Computed values

crystal, symmetry, case, theory, remark, density of states within about 0.4 eV of the Fermi level [states/eV per atom]
Mo4WTaP6, P1, -, GGA-PBEsol, -, 0.433
RhV, P4/mmm, "ruthenium-for-vanadium substitution, 1 of 16 replaced", r²SCAN, "doubtful: the cells may be in different spin or electronic states, so their differences needn't come from the stated change", 0.950
Sn6GaIn8, R-3, "silicon-for-indium substitution (13-fold site), 1 of 16 replaced", HSE, -, 0.401
L12 AuCu3, Pm-3m, "Mg substituting for Cu, 16.7% Mg", vdW-DF-C09, -, 0.293